First-principles data

## MgO8Pt3 (R-3m), 2D slab, 1 layer thick
rVV10 results
formation energy from the elements: -0.8 eV atom⁻¹

## Co2FeNi2Pt3 (P4mm)
SOGGA results
remark: doubtful: it includes the strain energy of another functional's geometry
formation energy from the elements: 0.0 eV atom⁻¹